First-principles data

Crystal & Symmetry & Method & Result \\
\hline
orthorhombic PbAl2O4 & No. 40 & DFT-r2SCAN & spontaneous polarisation 98.7 μC/cm²; ferroelectric switching barrier (upper bound) 144 meV per atom; polar double-well depth (upper bound) 110 meV per atom; upper limit of the intrinsic coercive field 57.9 MV/cm; nonpolar reference energy per atom above the polar state 110 meV per atom \\
Sr2MnHfS5 & Cmc21 & DFT-r2SCAN & spontaneous polarisation 30.9 μC/cm²; ferroelectric switching barrier (upper bound) 42.0 meV per atom; polar double-well depth (upper bound) 42.0 meV per atom; upper limit of the intrinsic coercive field 46.5 MV/cm; nonpolar reference energy per atom above the polar state 42.0 meV per atom \\
orthorhombic Ag3PO4 & No. 31 & DFT-r2SCAN & spontaneous polarisation 3.8 μC/cm²; ferroelectric switching barrier (upper bound) 36.0 meV per atom; polar double-well depth (upper bound) 36.0 meV per atom; nonpolar reference energy per atom above the polar state 36.0 meV per atom \\
InGa3N4 & P3m1 & DFT-r2SCAN & spontaneous polarisation 130 μC/cm²; ferroelectric switching barrier (upper bound) 258 meV per atom; polar double-well depth (upper bound) 258 meV per atom; upper limit of the intrinsic coercive field 47.0 MV/cm; nonpolar reference energy per atom above the polar state 258 meV per atom \\